compound & system & theory & remark & result \\
\hline
isolated system of one neutral sulfur atom and one neutral iodine atom & head-on approach along the lowest potential curve found, at the stated c.m. energy & scalar-relativistic LDA & not checked against measurements & distance of closest approach at 1000 eV 0.581 Å; distance of closest approach at 3000 eV 0.3905 Å \\
isolated system of one neutral lithium atom and one neutral fluorine atom & head-on approach along the lowest potential curve found, at the stated c.m. energy & scalar-relativistic r²SCAN & not checked against measurements & distance of closest approach at 1 eV 1.027 Å; distance of closest approach at 3 eV 0.984 Å; distance of closest approach at 10 eV 0.880 Å; distance of closest approach at 30 eV 0.717 Å; distance of closest approach at 100 eV 0.460 Å; distance of closest approach at 300 eV 0.2937 Å \\
isolated system of one neutral beryllium atom and one neutral sodium atom & head-on approach along the lowest potential curve found, at the stated c.m. energy & scalar-relativistic ωB97M-V & not checked against measurements & distance of closest approach at 1 eV 2.030 Å; distance of closest approach at 3 eV 1.668 Å; distance of closest approach at 10 eV 1.156 Å; distance of closest approach at 30 eV 0.831 Å; distance of closest approach at 100 eV 0.584 Å; distance of closest approach at 300 eV 0.3885 Å \\
an isolated pair of neutral Cr and Ta atoms & lowest electronic state found, head-on collision, by centre-of-mass energy & scalar-relativistic Hartree-Fock & not checked against measurements & distance of closest approach at 300 eV 0.838 Å; distance of closest approach at 1000 eV 0.627 Å; distance of closest approach at 3000 eV 0.4521 Å \\
isolated system of one neutral carbon atom and one neutral lutetium atom & head-on approach along the lowest potential curve found, at the stated c.m. energy & scalar-relativistic PBE0 & not checked against measurements & distance of closest approach at 1 eV 1.460 Å; distance of closest approach at 3 eV 1.386 Å; distance of closest approach at 10 eV 1.234 Å; distance of closest approach at 30 eV 1.046 Å; distance of closest approach at 100 eV 0.831 Å; distance of closest approach at 300 eV 0.633 Å \\
isolated system of one neutral calcium atom and one neutral nickel atom & head-on approach along the lowest potential curve found, at the stated c.m. energy & scalar-relativistic CCSD(T) & not checked against measurements & distance of closest approach at 1000 eV 0.508 Å; distance of closest approach at 3000 eV 0.3396 Å \\
an isolated pair of neutral Si and Ta atoms & lowest electronic state found, head-on collision, by centre-of-mass energy & scalar-relativistic CCSD(T) & not checked against measurements; lacks spin-orbit coupling, which matters here; less sure, as one determinant describes the pair poorly & distance of closest approach at 1 eV 1.777 Å; distance of closest approach at 3 eV 1.699 Å; distance of closest approach at 30 eV 1.306 Å \\
isolated system of one neutral zinc atom and one neutral cesium atom & head-on approach along the lowest potential curve found, at the stated c.m. energy & scalar-relativistic MP2 & not checked against measurements & distance of closest approach at 1000 eV 0.651 Å; distance of closest approach at 3000 eV 0.4628 Å \\
isolated system of one neutral indium atom and one neutral xenon atom & head-on approach along the lowest potential curve found, at the stated c.m. energy & scalar-relativistic ωB97M-V & not checked against measurements & distance of closest approach at 1000 eV 0.739 Å; distance of closest approach at 3000 eV 0.531 Å \\
isolated system of one neutral silicon atom and one neutral lutetium atom & head-on approach along the lowest potential curve found, at the stated c.m. energy & scalar-relativistic PBE0 & not checked against measurements & distance of closest approach at 1 eV 1.901 Å; distance of closest approach at 3 eV 1.773 Å; distance of closest approach at 10 eV 1.553 Å; distance of closest approach at 30 eV 1.307 Å; distance of closest approach at 100 eV 1.036 Å; distance of closest approach at 300 eV 0.786 Å \\
isolated system of one neutral beryllium atom and one neutral molybdenum atom & head-on approach along the lowest potential curve found, at the stated c.m. energy & scalar-relativistic r²SCAN & not checked against measurements & distance of closest approach at 1 eV 1.779 Å; distance of closest approach at 3 eV 1.578 Å; distance of closest approach at 10 eV 1.278 Å; distance of closest approach at 30 eV 1.015 Å; distance of closest approach at 100 eV 0.764 Å; distance of closest approach at 300 eV 0.544 Å \\
isolated system of one neutral selenium atom and one neutral silver atom & head-on approach along the lowest potential curve found, at the stated c.m. energy & scalar-relativistic r²SCAN & not checked against measurements & distance of closest approach at 1000 eV 0.647 Å; distance of closest approach at 3000 eV 0.4634 Å \\
isolated system of one neutral iron atom and one neutral nickel atom & head-on approach along the lowest potential curve found, at the stated c.m. energy & scalar-relativistic CCSD(T) & not checked against measurements & distance of closest approach at 10 eV 1.369 Å; distance of closest approach at 30 eV 1.158 Å; distance of closest approach at 100 eV 0.923 Å; distance of closest approach at 300 eV 0.715 Å; distance of closest approach at 3000 eV 0.3695 Å \\
isolated system of one neutral neon atom and one neutral barium atom & head-on approach along the lowest potential curve found, at the stated c.m. energy & scalar-relativistic MP2 & not checked against measurements & distance of closest approach at 1000 eV 0.511 Å \\
isolated system of one neutral hafnium atom and one neutral gold atom & head-on approach along the lowest potential curve found, at the stated c.m. energy & scalar-relativistic ωB97M-V & not checked against measurements; lacks spin-orbit coupling, which matters here & distance of closest approach at 1 eV 1.979 Å; distance of closest approach at 3 eV 1.890 Å; distance of closest approach at 10 eV 1.713 Å; distance of closest approach at 30 eV 1.495 Å; distance of closest approach at 100 eV 1.232 Å \\
isolated system of one neutral iron atom and one neutral thallium atom & head-on approach along the lowest potential curve found, at the stated c.m. energy & scalar-relativistic LDA & not checked against measurements & distance of closest approach at 300 eV 0.885 Å; distance of closest approach at 1000 eV 0.657 Å; distance of closest approach at 3000 eV 0.4787 Å \\
isolated system of one neutral chromium atom and one neutral technetium atom & head-on approach along the lowest potential curve found, at the stated c.m. energy & scalar-relativistic CCSD(T) & not checked against measurements; less sure, as one determinant describes the pair poorly & distance of closest approach at 1 eV 1.558 Å; distance of closest approach at 3 eV 1.485 Å; distance of closest approach at 10 eV 1.362 Å \\
an isolated pair of neutral V and Ge atoms & lowest electronic state found, head-on collision, by centre-of-mass energy & scalar-relativistic MP2 & not checked against measurements & distance of closest approach at 1 eV 1.796 Å; distance of closest approach at 3 eV 1.688 Å; distance of closest approach at 10 eV 1.485 Å; distance of closest approach at 100 eV 1.002 Å; distance of closest approach at 300 eV 0.759 Å; distance of closest approach at 1000 eV 0.532 Å \\
an isolated pair of neutral He and Cd atoms & lowest electronic state found, head-on collision, by centre-of-mass energy & scalar-relativistic LDA & not checked against measurements & distance of closest approach at 1 eV 1.857 Å; distance of closest approach at 3 eV 1.511 Å; distance of closest approach at 10 eV 1.181 Å; distance of closest approach at 30 eV 0.915 Å; distance of closest approach at 100 eV 0.646 Å; distance of closest approach at 300 eV 0.448 Å \\
isolated system of one neutral tin atom and one neutral lutetium atom & head-on approach along the lowest potential curve found, at the stated c.m. energy & scalar-relativistic CCSD(T) & not checked against measurements & distance of closest approach at 1 eV 2.157 Å; distance of closest approach at 3 eV 2.035 Å; distance of closest approach at 10 eV 1.795 Å; distance of closest approach at 30 eV 1.533 Å; distance of closest approach at 100 eV 1.236 Å \\
isolated system of one neutral potassium atom and one neutral thallium atom & head-on approach along the lowest potential curve found, at the stated c.m. energy & scalar-relativistic PBE0 & not checked against measurements & distance of closest approach at 300 eV 0.879 Å; distance of closest approach at 1000 eV 0.637 Å; distance of closest approach at 3000 eV 0.4465 Å \\
isolated system of one neutral copper atom and one neutral gallium atom & head-on approach along the lowest potential curve found, at the stated c.m. energy & scalar-relativistic r²SCAN & not checked against measurements & distance of closest approach at 1 eV 1.702 Å; distance of closest approach at 3 eV 1.613 Å; distance of closest approach at 10 eV 1.441 Å; distance of closest approach at 30 eV 1.231 Å; distance of closest approach at 100 eV 0.994 Å; distance of closest approach at 300 eV 0.778 Å \\
an isolated pair of neutral F atoms & lowest electronic state found, head-on collision, by centre-of-mass energy & scalar-relativistic ωB97M-V & not checked against measurements & distance of closest approach at 1000 eV 0.2804 Å; distance of closest approach at 3000 eV 0.1562 Å \\
an isolated pair of neutral Si and Re atoms & lowest electronic state found, head-on collision, by centre-of-mass energy & scalar-relativistic CCSD(T) & not checked against measurements; lacks spin-orbit coupling, which matters here & distance of closest approach at 1 eV 1.738 Å; distance of closest approach at 3 eV 1.668 Å; distance of closest approach at 10 eV 1.517 Å; distance of closest approach at 100 eV 1.036 Å \\